First-principles data

compound; symmetry; case; method; result
Ag2SiSe3; Cc; -; r2SCAN+rVV10 and r2SCAN; stiffness coefficient c46 -3.3 GPa
SrZnB₂O₅; #5; temp. 600 K; r2SCAN meta-GGA; "phonon thermal conductivity along the a axis 2.2 W/(m K); κL along b 1.6 W/(m K); c-axis phonon thermal conductivity kph 1.2 W/(m K)"
CuFe₂(P₂O₇)₂; #14; -; r2SCAN+U; "P–O nearest-neighbor distance 1.49 Å; Cu–O nearest-neighbor distance 1.92 Å; Fe–O nearest-neighbor distance 1.93 Å"
In₄Sb₃As; #215; -; r2SCAN+rVV10; "mean linear thermal expansivity at 1000 K 5.7 ppm/°C; mean linear thermal expansivity at 1300 K 5.7 ppm/°C"